compound  system  theory  remark  result
Cl-substituted a-HfO2 that started with 6.7 OH per nm², with 5.0 Cl per nm² replacing OH  recoil ejection of HfCl from the surface, kick along the outward normal to the group HfCl as a whole, which has 3 Hf-O and 2 Hf-Cl bonds to the surface and whose Hf lies 2.36 Å below the highest atom, 1.19 nm² cell at 0 K, one trajectory after a recoil of 13.25 eV, the departing fragment being the kicked atoms with any ligands that hung on them, less any that have broken away  r2SCAN molecular dynamics  may be off, as the trajectory didn't conserve energy well; a learned potential made the glass  sphere-integrated spin magnetization of the escaping fragment at 200.73 fs 0.00 Bohr magnetons; sphere-integrated spin magnetization of the escaping fragment at 265.23 fs 0.00 Bohr magnetons
initially bare Cu(100), then modified (added Cl: 7.9 per nm²)  recoil ejection of Cu from the surface, kick along the outward normal to the Cu atom, which has 8 Cu-Cu and 2 Cu-Cl bonds to the surface and lies 1.66 Å below the highest atom, 1.01 nm² cell at 0 K, one trajectory after a recoil of 6.237 eV, the departing fragment being the kicked atoms with any ligands that hung on them, less any that have broken away  r2SCAN molecular dynamics  -  sphere-integrated spin magnetization of the escaping fragment at 13.53 fs 0.00 Bohr magnetons; sphere-integrated spin magnetization of the escaping fragment at 24.96 fs 0.00 Bohr magnetons; sphere-integrated spin magnetization of the escaping fragment at 40.33 fs 0.00 Bohr magnetons; sphere-integrated spin magnetization of the escaping fragment at 53.88 fs 0.00 Bohr magnetons; sphere-integrated spin magnetization of the escaping fragment at 70.95 fs 0.00 Bohr magnetons; sphere-integrated spin magnetization of the escaping fragment at 89.69 fs 0.00 Bohr magnetons
Si0.5Ge0.5 (100) (2×1) dimer-reconstructed surface, one H per dimer atom, with 13.1 extra O/nm²  recoil ejection of SiO2(OH)2 from the surface, kick along the outward normal to the group SiO2(OH)2 as a whole with ligands that it shared with its neighbours, which has 1 O-Ge and 1 O-Si bonds to the surface and whose Si lies 1.80 Å below the highest atom, 1.22 nm² cell at 0 K, one trajectory after a recoil of 12.43 eV, the departing fragment being the kicked atoms with any ligands that hung on them, less any that have broken away  r2SCAN molecular dynamics  may be off, as the trajectory didn't conserve energy well  sphere-integrated spin magnetization of the escaping fragment at 11.8 fs 0.00 Bohr magnetons; sphere-integrated spin magnetization of the escaping fragment at 23.8 fs 0.00 Bohr magnetons; sphere-integrated spin magnetization of the escaping fragment at 40.3 fs 0.00 Bohr magnetons; sphere-integrated spin magnetization of the escaping fragment at 65.54 fs 0.00 Bohr magnetons; sphere-integrated spin magnetization of the escaping fragment at 112.96 fs 0.00 Bohr magnetons; sphere-integrated spin magnetization of the escaping fragment at 164.82 fs 0.00 Bohr magnetons
initially bare amorphous InGaZnO4, then modified (O replaced by 2 F: 3.4 per nm²)  recoil ejection of GaF from the surface, kick along the outward normal to the group GaF as a whole with ligands that it shared with its neighbours, which has 2 Ga-O, 2 Ga-F and 1 F-Zn bonds to the surface and whose Ga lies 1.52 Å below the highest atom, 1.16 nm² cell at 0 K, one trajectory after a recoil of 14.89 eV, the departing fragment being the kicked atoms with any ligands that hung on them, less any that have broken away  r2SCAN molecular dynamics  a learned potential made the glass  sphere-integrated spin magnetization of the escaping fragment at 130.69 fs 0.00 Bohr magnetons
reconstructed amorphous Al2O3 with F  recoil ejection of AlF from the surface, kick along the outward normal to the group AlF as a whole with ligands that it shared with its neighbours, which has 3 Al-O and 1 F-Al bonds to the surface and whose Al lies 2.74 Å below the highest atom, 1.11 nm² cell at 0 K, one trajectory after a recoil of 20.1 eV, the departing fragment being the kicked atoms with any ligands that hung on them, less any that have broken away  r2SCAN molecular dynamics  a learned potential made the glass  sphere-integrated spin magnetization of the escaping fragment at 57.46 fs 0.00 Bohr magnetons; sphere-integrated spin magnetization of the escaping fragment at 72.03 fs 0.00 Bohr magnetons; sphere-integrated spin magnetization of the escaping fragment at 97.56 fs 0.00 Bohr magnetons; sphere-integrated spin magnetization of the escaping fragment at 132.38 fs 0.00 Bohr magnetons
reconstructed OH-terminated amorphous SiO2 after addition of HF at 2.8 per nm²  recoil ejection of SiF2 from the surface, kick along the outward normal to the group SiF2 as a whole, which has 2 Si-O bonds to the surface and whose Si lies 3.09 Å below the highest atom, 1.45 nm² cell at 0 K, one trajectory after a recoil of 20.83 eV, the departing fragment being the kicked atoms with any ligands that hung on them, less any that have broken away  r2SCAN molecular dynamics  a learned potential made the glass  sphere-integrated spin magnetization of the escaping fragment at 6.9 fs 0.00 Bohr magnetons; sphere-integrated spin magnetization of the escaping fragment at 13.7 fs 0.00 Bohr magnetons; sphere-integrated spin magnetization of the escaping fragment at 22.53 fs 0.00 Bohr magnetons; sphere-integrated spin magnetization of the escaping fragment at 32.47 fs 0.00 Bohr magnetons; sphere-integrated spin magnetization of the escaping fragment at 45.17 fs 0.00 Bohr magnetons; sphere-integrated spin magnetization of the escaping fragment at 63.17 fs 0.00 Bohr magnetons
initially bare wurtzite ZnO(10-10), then modified (O replaced by 2 F: 6.0 per nm²)  recoil ejection of ZnF from the surface, kick along the outward normal to the group ZnF as a whole with ligands that it shared with its neighbours, which has 1 Zn-O, 2 Zn-F and 1 F-Zn bonds to the surface and whose Zn lies 0.75 Å below the highest atom, 1.34 nm² cell at 0 K, one trajectory after a recoil of 12.09 eV, the departing fragment being the kicked atoms with any ligands that hung on them, less any that have broken away  r2SCAN molecular dynamics  may be off, as the trajectory didn't conserve energy well  sphere-integrated spin magnetization of the escaping fragment at 9.93 fs 0.00 Bohr magnetons; sphere-integrated spin magnetization of the escaping fragment at 20.69 fs 0.00 Bohr magnetons; sphere-integrated spin magnetization of the escaping fragment at 31.98 fs 0.00 Bohr magnetons; sphere-integrated spin magnetization of the escaping fragment at 44.39 fs 0.00 Bohr magnetons; sphere-integrated spin magnetization of the escaping fragment at 58.72 fs 0.00 Bohr magnetons; sphere-integrated spin magnetization of the escaping fragment at 73.52 fs 0.00 Bohr magnetons